{"formula": "splitting in aqueous solution, by the F⁻ anion with the NH4⁺ cation, of the Si–N bond in the Si(NH2)2(OH)-NHSiH3 cluster used to model silicon nitride", "case": "reactants plus 3 explicit H2O, preformed etchant complex conc. 1 M, associative mechanism", "xc": "LC-ωPBE-D3(BJ)/SMD//B3LYP-D4", "remark": "this method missed its lab check; in ωB97M-V/SMD it lies below a neighboring minimum, so is no barrier from that side", "G_rel of the 2nd TS (H transfer, 25 °C, reference: reactants at infinite separation) [kJ/mol]": 25.5, "G_rel of the 3rd TS (H transfer, T = 25 °C, zero at separated reactants) [kJ/mol]": 0.7}
{"formula": "aqueous-phase Si–O bond-breaking reaction between HF and Si(OH)3-OH", "case": "no further explicit waters, etchant at 1 mol/L, associative path", "xc": "DLPNO-CCSD(T)/CBS//B3LYP-D4 plus ωB97M-V/SMD solvation", "remark": "this method missed its lab check; in ωB97M-V/SMD it lies below a neighboring minimum, so is no barrier from that side", "Gibbs free energy of TS2 (Si–O bond cleavage) relative to the separated reactants at 25 °C [kJ/mol]": 6.3}
{"formula": "aqueous cleavage of the Si-Si bond of SiH2(OH)-SiH2PH2 (a cluster model of phosphorus-doped silicon) by OH⁻", "case": "associative pathway, 3 additional explicit waters, etchant concentration 1 mol/L", "xc": "DLPNO-CCSD(T)/CBS//B3LYP-D4 plus ωB97M-V/SMD solvation", "remark": "this method missed its lab check; in ωB97M-V/SMD it lies below a neighboring minimum, so is no barrier from that side", "free energy of the second transition state (Si–Si bond breaking) with respect to the isolated reactants at 25 °C [kJ/mol]": 15.3}
{"formula": "aqueous cleavage of the Si-Sb bond of SiH2(OH)-SbH2 (a cluster model of antimony-doped silicon) by OH⁻", "case": "associative pathway, 3 additional explicit waters, etchant concentration 1 mol/L", "xc": "ωB97M-V/C-PCM//B3LYP-D4", "remark": "this method missed its lab check; in ωB97M-V/SMD it lies below a neighboring minimum, so is no barrier from that side", "Gibbs free energy of TS2 (Si–Sb bond cleavage) relative to the separated reactants at 25 °C [kJ/mol]": -17.5}
{"formula": "the aqueous cleavage of the Si-O bond of Si(OSiH3)2F-OSiH3 (a cluster model of SiO2) by water (helped by NH3)", "case": "3 further explicit waters, etchant at 1 mol/L, associative path", "xc": "r²SCAN-D4/SMD//B3LYP-D4", "remark": "this method missed its lab check; in ωB97M-V/SMD it lies below a neighboring minimum, so is no barrier from that side", "free energy of the second transition state (2 hydrogen transfers) with respect to the isolated reactants at 25 °C [kJ/mol]": 37.5, "relative Gibbs energy of TS3 (Si-O scission and H transfer, 25 °C, separated reactants = 0) [kJ/mol]": 45.9}
{"formula": "aqueous-phase scission of the germanium–sulfur bond in GeH2(OH)-SGeH3 (a molecular model for GeS2) by the OH⁻ ion", "case": "associative pathway, 3 additional explicit waters, etchant concentration 1 mol/L", "xc": "PBE0-D3(BJ)/SMD//B3LYP-D4", "remark": "this method missed its lab check; no saddle was found, so a constrained structure stands in for it", "Gibbs free energy of TS2 (Ge–S bond cleavage) relative to the separated reactants at 25 °C [kJ/mol]": 48.6}
{"formula": "breaking of the Hf-O bond by H3PO4(aq) in hafnium silicate modeled as the cluster Hf(OH)3-OSi(OH)3", "case": "microsolvated by 3 extra waters, 1 mol/L etchant, metal binds the entering ligand first", "xc": "ωB97M-V/SMD//B3LYP-D4", "remark": "this method missed its lab check; in ωB97M-V/SMD it lies below a neighboring minimum, so is no barrier from that side; includes the metal's uptake of water; the metal may hold too few waters; forms with a further bridge, which can be much lower, were left out", "G_rel of the 2nd TS (H transfer, 25 °C, reference: reactants at infinite separation) [kJ/mol]": -67.4}
{"formula": "aqueous cleavage of the Si-O bond of Si(OH)2-O in the ring Si(OH)2O(SiH2O) (a cluster model of strained SiO2) by water (helped by H3PO4)", "case": "associative pathway, 3 additional explicit waters, etchant concentration 1 mol/L", "xc": "ωB97M-V/C-PCM//B3LYP-D4", "remark": "this method missed its lab check; in ωB97M-V/SMD it lies below a neighboring minimum, so is no barrier from that side", "ΔG_TS2 (Si-O breaking + 3 H transfers, T = 25 °C, relative to the free reactants) [kJ/mol]": 17.9}
{"formula": "oxidative attack of CH3C(O)OOH on the Ge–H bond of the SiGe model cluster Ge(SiH3)2F-H in aqueous solution", "case": "microsolvated by 3 additional H2O, c(etchant) = 1 mol/L, oxidation in multiple steps", "xc": "ωB97M-V/C-PCM//B3LYP-D4", "remark": "this method missed its lab check; probably too high, as this functional overestimates saddles with a long O-O bond", "Gibbs energy of the second transition state relative to the separated reactants (Ge-O forms, H-O forms, Ge-H breaks and O-O breaks, 25 °C) [kJ/mol]": 130.8}
{"formula": "ethylenediamine-promoted Si–O bond hydrolysis of the SiO2 cluster model Si(OSiH3)2F-OSiH3 in water", "case": "associative pathway, 3 additional explicit waters, etchant concentration 1 mol/L", "xc": "LC-ωPBE-D3(BJ)/SMD//B3LYP-D4", "remark": "this method missed its lab check; in ωB97M-V/SMD it lies below a neighboring minimum, so is no barrier from that side", "G_rel of the 2nd TS (H transfer, 25 °C, reference: reactants at infinite separation) [kJ/mol]": 3.2}
{"formula": "Si-N bond breaking by acid hydrolysis (H3O⁺ in water, Si3N4 cluster model SiF3-NH2)", "case": "associative pathway, 3 additional explicit waters, etchant concentration 1 mol/L", "xc": "DLPNO-CCSD(T)/CBS//B3LYP-D4 plus ωB97M-V/SMD solvation", "remark": "this method missed its lab check; in ωB97M-V/SMD it lies below a neighboring minimum, so is no barrier from that side; probably too high, as the hydronium must stay beside the bond", "G_rel of the 2nd TS (H transfer, 25 °C, reference: reactants at infinite separation) [kJ/mol]": 39.8}
{"formula": "HF-induced Si–N bond rupture in SiH(NH2)2–NHSiH3 (a model compound for polysilazane or hydrogen-rich nitride) in aqueous media", "case": "associative pathway, 3 additional explicit waters, etchant concentration 1 mol/L", "xc": "PBE0-D3(BJ)/SMD//B3LYP-D4", "remark": "this method missed its lab check; in ωB97M-V/SMD it lies below a neighboring minimum, so is no barrier from that side", "G_rel of the 2nd TS (H transfer, 25 °C, reference: reactants at infinite separation) [kJ/mol]": -13.3, "fourth transition-state free energy with respect to infinitely separated reactants (hydrogen transfer, 25 °C) [kJ/mol]": -33.0}
{"formula": "Si-Ge bond oxidation by H2O2 + F⁻ (aqueous, SiGe cluster model Si(GeH3)(OH)2-GeH3)", "case": "3 additional explicit water molecules, 1 M preassociated etchant, stepwise oxidation", "xc": "LC-ωPBE-D3(BJ)/SMD//B3LYP-D4", "remark": "this method missed its lab check; the vibrations don't confirm a saddle", "Gibbs free energy of TS2 (Si–Ge bond cleavage) relative to the separated reactants at 25 °C [kJ/mol]": 46.2}
{"formula": "Si-H bond oxidation by aqueous HO2⁻ (SiGe cluster model SiH2(GeH3)-H)", "case": "microsolvated by 3 additional H2O, c(etchant) = 1 mol/L, oxidation in multiple steps", "xc": "ωB97M-V/SMD//B3LYP-D4", "remark": "this method missed its lab check; probably too high, as this functional overestimates saddles with a long O-O bond", "ΔG(TS2) vs. separated reactants (O–H formation, Si–H and O–O scission, H transfer, 25 °C) [kJ/mol]": 85.1}
{"formula": "aqueous-phase scission of the silicon–nitrogen bond in Si(CH2SiH3)(OH)2-NHSiH3 (a molecular model for SiCN) by the HF2⁻ ion", "case": "associative pathway, 3 additional explicit waters, etchant concentration 1 mol/L", "xc": "ωB97M-V/SMD//B3LYP-D4", "remark": "this method missed its lab check; in ωB97M-V/SMD it lies below a neighboring minimum, so is no barrier from that side", "Gibbs free energy of TS2 (Si–N bond cleavage) relative to the separated reactants at 25 °C [kJ/mol]": -2.6}
{"formula": "Si-N bond breaking by acid hydrolysis (H3O⁺ in water, Si3N4 cluster model Si(NH2)(OH)2-N(SiH3)2)", "case": "associative pathway, 3 additional explicit waters, etchant concentration 1 mol/L", "xc": "LC-ωPBE-D3(BJ)/SMD//B3LYP-D4", "remark": "this method missed its lab check; in ωB97M-V/SMD it lies below a neighboring minimum, so is no barrier from that side", "G_rel of the 2nd TS (H transfer, 25 °C, reference: reactants at infinite separation) [kJ/mol]": 1.7}